* monoclinic zirconium(IV) oxide, La incorporated on the Zr sublattice neighboring an O vacancy defect, charge -2, spin 1/2, on the O site with 3 Zr at a mean 2.09 Å, about C1 symmetry, nucleus: Zr with 6 O at 2.16 to 2.46 Å, with the most spin: HSE06 (remark: not checked against measurements) CQ(⁹¹Zr) -35.8 MHz, quadrupole asymmetry parameter 0.30
* ordered Hf0.5Zr0.5O2 [No. 7], Y incorporated on the Hf sublattice neighboring an O vacancy defect, polar orthorhombic phase, Hf and Zr in alternate (001) planes, charge 0, spin 1/2, on the O site with 2 Hf and 1 Zr at a mean 2.11 Å, about C1 symmetry, nucleus: Zr with 6 O at 2.03 to 2.22 Å, with the most spin: PBEsol on HSE06 geometries CQ(⁹¹Zr) -55.0 MHz, net spin within the atom's Voronoi cell 0.257 electrons